Calculated properties

WNiRu₃ (#8); DFT-PBEsol; volume per atom 13.3 Å³/atom
Pt₃IrGe₄ (#12); MVS; density of states within about 0.2 eV of the Fermi energy 0.298 states/eV per atom
GeI₃ (#148); r²SCANh; calculated min. direct gap 2.933 eV
Rb2AgNiF6 (Fm-3m); DFT-r2SCAN; volume per atom 14.9 Å³/atom
HfTi₂Pt₄Sb₄ (#5); TPSS (remark: doubtful: it includes the strain energy of another functional's geometry); energy relative to the I4̄2m ordering -3.056 meV atom⁻¹
TiReS₃Se (#160); DFT (LDA); magnetization M 0.00 μB/atom
Ba₄CuAuBi₂ (#123); DFT-HSE06; calculated Eg 0.44 eV
MgS (magnesium monosulfide) (#186); DFT-HSE06; calculated Eg 4.55 eV
TiCo₅Ni₄ (#123); DFT-PBEsol; density ρ 8.781 g/cm³; nearest-neighbor distance averaged over all atoms 2.414 Å; unit-cell parameter a 2.917 Å; c lattice constant 12.83 Å; average Ni-site bond length (14 nearest neighbors) 2.576 Å
Ti₄FeCu₃ (#123); EAM (force field); lowest Γ-point phonon frequency excluding acoustic modes (imaginary reported as negative) 96.57 1/cm
HfScIr₂ (#123); RPA@r²SCAN; energy relative to the Fm3̄m ordering -2.421 meV atom⁻¹
Mn3Co4Pt (P-4m2); SevenNet-0 (machine-learned potential); bulk modulus 123 GPa
ZrSnTe₄ (#36), uniaxial strain ∥ [010]: +2.25%; DFT (LDA); calculated Eg 0.18 eV
PtNi₃ (#139), ferromagnetic order; DFT (LDA) (remark: doubtful: it includes the strain energy of another functional's geometry); formation energy from the elements -0.03 eV per atom
CoCuO₄ (#65); DFT-PBEsol (remark: doubtful); volume per atom 9.0 Å³/atom
ordered In₀.₅Ga₀.₅As (#166), +1.5% biaxial strain parallel to (112̄0); DFT-r2SCAN; density of states within about 0.2 eV of the Fermi energy 0.534 states/eV per atom; average band velocity magnitude at EF 7.428 10⁵ m/s; strain energy 3.174 meV atom⁻¹; average of the two in-plane principal stresses (tension taken as positive) 1.657 GPa
Ag₂ZnSiTe₄ (#82); DFT-r2SCAN; reciprocal of the direction-averaged inverse hole effective mass 0.239 m0; Voigt–Reuss–Hill shear modulus 17.92 GPa; Young's modulus E in the Hill approximation 47.76 GPa; elastic stiffness constant C11 64.62 GPa; elastic stiffness constant C12 38.69 GPa
Ti₂PtAl₃ (#65); DFT-r2SCAN; unit-cell parameter a 3.811 Å; unit-cell edge length b 12.05 Å; c lattice constant 4.009 Å; density ρ 6.706 g/cm³; nearest-neighbor distance averaged over all atoms 2.743 Å
In3Al3N2As4 (P3m1); MACE-MPA-0 (machine-learned potential); lowest Γ-point phonon frequency excluding acoustic modes (imaginary reported as negative) 25.70 1/cm
TiCoIrAl (#93); DFT-PBEsol; formation energy from the elements -0.75 eV per atom
ordered Co₂Ge₀.₅Si₀.₅ (#123); PBEsol+SOC; magnetization M 0.20 μB/atom
Cu₂CdO₄ (#88); SCAN0; calculated Eg 2.70 eV
hexagonal lithium iodate, +2% [0001] uniaxial strain, lateral dimensions fixed; MACE-MPA-0 (machine-learned potential); strain energy 0.814 meV atom⁻¹; stress along the uniaxial loading direction (positive for tension) 0.943 GPa
Li₂ZnTi₃O₈ (#198), -0.8% biaxial strain parallel to (001); DFT-r2SCAN; lowest Γ-point phonon frequency excluding acoustic modes (imaginary reported as negative) 97.58 1/cm; average ε∞ 4.599; directionally averaged long-wavelength refractive index 2.145
BaZnCd₆ (#123), +1% biaxial strain parallel to (110); DFT-r2SCAN; density of states within about 0.2 eV of the Fermi energy 0.457 states/eV per atom; strain energy 0.841 meV atom⁻¹; average of the two in-plane principal stresses (tension taken as positive) 0.555 GPa
Pt₂Au₃ (#166), under 4 GPa; DFT-r2SCAN; density of states within about 0.2 eV of the Fermi energy 0.423 states/eV per atom
Mn₂SiSe₄ (#121); DD-r²SCANH; magnetization M 0.00 μB/atom
NaTaO₂ (#194); DFT-PBEsol (remark: without LO-TO splitting); ω_max(Γ) 663 1/cm
ZrTa₂SnSe₈ (#10), uniaxial strain ∥ [010]: +2%; r²SCAN+rVV10 (remark: doubtful: the cells may differ in a second way, such as a distortion that only some of them made, so their differences needn't come from the stated change); volume per atom 25.1 Å³/atom
Co₃Zn₂B₂ (#65); DFT-HSE06 (remark: doubtful: the cell isn't fully relaxed); density of states within about 0.2 eV of the Fermi energy 0.161 states/eV per atom; spin polarisation near the Fermi level 22.70 %; maximum spin magnetic moment on a single atom 1.863 Bohr magnetons
C₄F₁₂O₅Sb₂ (#15), under 1 GPa; rVV10; lowest Γ-point phonon frequency excluding acoustic modes (imaginary reported as negative) 31.86 1/cm
Bi₂Ge₂O₇ (#227), uniaxial strain ∥ [001]: -1.2%; PET-OMAD-S+D3(BJ) (machine-learned potential); strain energy 1.147 meV atom⁻¹; stress along the uniaxial loading direction (positive for tension) -2.604 GPa